1. In-doped ZnSe (F-43m, 6.25% of Zn sites substituted, 1.4×10²¹ cm⁻³), periodic charge-neutral doping, pristine r2SCAN lattice constants, SOC not included: HSE06 on r²SCAN geometries (remark: not checked against measurements; its carriers are neither clearly free nor bound) mean energy of the majority-spin In s level in the conduction band (above the valence band edge) 2.46 eV, bottom of the majority-spin In s level in the conduction band (above the valence band edge) 2.33 eV, top of the majority-spin In s level in the conduction band (above the valence band edge) 2.50 eV, filling of the majority-spin In s level in the conduction band 100 %, share on In of the majority-spin In s level in the conduction band 40 %